DFT results

When a neutral Co vacancy in Fe3Co2Ni (Cmmm) (24-atom cell, from the pure elements) is calculated with r²SCAN (remark: doubtful: it includes the strain energy of another functional's geometry), the formation enthalpy is 1.85 eV.
We ran HSE06@PBE on the rutile hafnium oxide(0 0 1) surface (film 8.0 angstroms in thickness) and found that its computed minimum direct energy gap is 4.830 eV. In the lab, bulk HfO2 (phase not stated) shows a smallest direct gap of 5.9 eV.
When the (110) surface of chalcopyrite MgSiN2 (I-42d) (9.8 Å film) is calculated with TPSS, the electron affinity (EA) is 2.61 eV.
When the CsCl-type NiMn(1 1 0) surface (film 4.1 angstroms in thickness) is calculated with PBEsol, the electronic DOS in a window of about ±0.2 eV centered on the Fermi energy is 0.651 states/eV per atom, the electron spin polarization in an energy window around EF is -18.61 % and the maximum local spin moment is 3.493 μB.
We ran PBE+rVV10L on the Ti₃MoCN(0 1 0) surface (Imm2) (film 8.4 angstroms in thickness) and found that its E_vac − EF is 3.73 eV.
We ran r²SCAN on PdIn (P4/mmm) (with +1% equibiaxial strain applied parallel to (001)) and found that its electronic DOS in a window of about ±0.4 eV centered on the Fermi energy is 0.338 states/eV per atom.
We ran PBE on the rutile zinc fluoride(0 0 1) surface (film 4.8 angstroms in thickness) and found that its computed minimum direct energy gap is 3.989 eV. In the lab, bulk ZnF2 (P42/mnm) shows a band gap of 7.0 eV.
We ran RPBE on a neutral Vac_{Al} center in Al₂AsPO₈ (I4̄) (24 atoms per supercell) and found that its computed largest gap near EF is 3.022 eV and its computed highest occupied to lowest unoccupied eigenvalue gap is 0.455 eV.